Calculated properties

alpha-Al2O3 (R-3c), Hf on Al's site next to La on Al's site, in its lowest form at each charge
functional: r²SCAN
remark: the supercell may bias an open shell's anisotropy; not checked against measurements
slope of the formation energy with tensile biaxial strain in the (001) plane (charge -1, Fermi level at the valence band top): -1022 meV/%
slope of the formation energy with tensile strain under uniaxial stress along [100] (charge -1, Fermi level at the valence band top, minimum over orientations): -401 meV/%
slope of the formation energy with tensile strain under uniaxial stress along [100] (charge -1, Fermi level at the valence band top, maximum over orientations): -338 meV/%

monoclinic hafnium(IV) oxide (P2₁/c), Sr–Nb defect pair (Sr(Hf)–Nb(Hf)), in its lowest form at each charge
functional: DD-r²SCAN
remark: the supercell may bias an open shell's anisotropy; not checked against measurements
slope of the formation energy with tensile biaxial strain in the (001) plane (charge -2, Fermi level at the valence band top): -302 meV/%
slope of the formation energy with tensile strain under uniaxial stress along [100] (charge -2, Fermi level at the valence band top): -164 meV/%